Computed values

Crystal; Case; Theory; Remark; Result
amorphous S₀.₅₂Ge₀.₂₈Se₀.₂; -; r2SCAN+rVV10; a learned potential made the glass; "electronic dielectric constant 4.87; static dielectric constant 6.38"
amorphous Ga₀.₆₇In₀.₁₈Zn₀.₀₉Al₀.₀₆O₁.₄₅; -; r2SCAN+rVV10; a learned potential made the glass; "Cahill-Pohl minimum thermal conductivity at 300 K 1.0 W/(m K); Cahill-Pohl minimum thermal conductivity at high temperature 1.2 W/(m K); longitudinal speed of sound 5.47 km/s; transverse speed of sound 2.82 km/s"
amorphous O-La-Hf (18.2 at.% La and 18.2 at.% Hf, balance O); C substitutional on O, mean over sites; r2SCAN; "the same calculation in HSE06 failed its lab check; a learned potential made the glass"; "transition level above valence band (+2/+1) 2.12 eV; transition level above valence band (+1/0) 2.60 eV; transition level above valence band (0/-1) 2.69 eV; transition level above valence band (-1/-2) 2.64 eV; transition level above valence band (+1/-1) 2.64 eV; transition level above valence band (0/-2) 2.66 eV"
amorphous Se₀.₄Ge₀.₂₇Te₀.₂₇As₀.₀₆; -; r2SCAN with HSE06's shift; a learned potential made the glass; refractive index at 1550 nm 3.211